Calculated properties

r²SCAN+rVV10 run on Mo interstitial inside the layer of free-standing monolayer 2H-MoSe2 (remark: such values missed their lab check) finished: ε(2+/+) − E_v = -0.16 eV, E_c − ε(2+/+) = 1.73 eV, ε(+2/+1) − E_vac = -5.74 eV
DD-r²SCAN run on monoclinic HfO2 (space group P21/c), Sc on Hf's site next to interstitial H, net spin 1 μB at charge +1 and 0 μB at charge 0 (remark: the host itself traps this carrier about as well) finished: ε(+/0) − E_v = 0.83 eV, E_c − ε(+/0) = 5.75 eV
dielectric-dependent range-separated hybrid r²SCAN run on Cl on S's site in free-standing monolayer MoS2 (2H) under 2% biaxial compression (remark: such values missed their lab check) finished: ε(+/0) − E_v = 1.70 eV, E_c − ε(+/0) = 1.31 eV, ε(+1/0) − E_vac = -4.87 eV, ε(0/-) − E_v = 2.63 eV, E_c − ε(0/-) = 0.38 eV, ε(0/-1) − E_vac = -3.95 eV
DFT (r2SCAN) run on cubic diamond (C), substitutional Ni impurity, net magnetization 2 μB (q = 0), 3 μB (q = -1) (remark: the spin is unsure; this method missed its lab check) finished: ε(0/-) − E_v = 2.25 eV, E_c − ε(0/-) = 2.11 eV; vs measured: C (diamond, Fd-3m): defect level above the valence band = 3 eV (for Ni, substitutional Ni, 0/- transition (acceptor), photo-EPR)
G₀W₀@r²SCAN + r²SCAN relaxation energies run on zinc-blende BP (space group F-43m, #216), Ta interstitial (remark: a lower state may be missing; spin-orbit coupling matters here, and is left out; less sure for a partly filled d or f shell; a charge may not be stable; not converged with the cell's size; not checked against measurements) finished: ε(2+/+) − E_v = 0.30 eV
dielectric-dependent range-separated hybrid r²SCAN run on an adatom of Se on free-standing monolayer SnSe (puckered) (remark: such values missed their lab check) finished: ε(2+/0) − E_v = 0.13 eV, E_c − ε(2+/0) = 2.06 eV, ε(+2/0) − E_vac = -4.96 eV, ε(0/2-) − E_v = 1.38 eV, E_c − ε(0/2-) = 0.81 eV, ε(0/-2) − E_vac = -3.70 eV
G₀W₀@r²SCAN + r²SCAN relaxation energies run on wurtzite AlN (space group P63mc), interstitial Pt (remark: a lower state may be missing; spin-orbit coupling matters here, and is left out; less sure for a partly filled d or f shell; the host's gap may be too narrow; not converged with the cell's size; not checked against measurements) finished: ε(+/0) − E_v = 2.04 eV
DD-RSH-CAM run on zinc-blende ZnSe (space group F-43m), interstitial Si (remark: a lower state may be missing; the guest may have taken a host atom's site; this method missed its lab check) finished: ε(4+/2+) − E_v = 0.96 eV, E_c − ε(4+/2+) = 2.12 eV